First-principles data

compound, space group, case, method, remark, conduction-band effective mass [m₀]
orthorhombic AsCdISr, "Pmm2, no. 25", -, PBEsol, -, 0.20
orthorhombic Ba₂O₆ScTa, "Pmm2, no. 25", "-3% biaxial strain parallel to (010), zero out-of-plane strain", PBE, -, 0.43
NaCl-type strontium selenide, -, -, PBE, -, 0.40
triclinic ordered AgMg₀.₅Hg₀.₅AsS₃, "P1, no. 1", -, mBJ, -, 0.68
MgCdZn2O4, P1, -, LDA, -, 0.17
cubic BiO₆Sn₂Ta, "Fm-3m, no. 225", -, PBE, doubtful: the gap is so narrow that the bands may be inverted, 0.30
Mg2Zn3O5, Imm2, -1.5% biaxial strain in the (010) plane, PBEsol, -, 0.24
orthorhombic silicon disulfide, -, at 8 GPa, r2SCAN, -, 0.50
monoclinic As₃Cd₂I, "C2/c, no. 15", -, PBE, -, 0.26
monoclinic Cl₈LaTa, "P2, no. 3", -, PBEsol, doubtful, 2.77
orthorhombic ordered Ti₀.₅Zr₀.₅O₂, "Cmmm, no. 65", -, LDA, doubtful, 0.92
trigonal ordered WS₀.₅Se₁.₅, "P3m1, no. 156", uniaxially strained by -0.5% along [1-100], vdW-DF-C09, doubtful, 0.48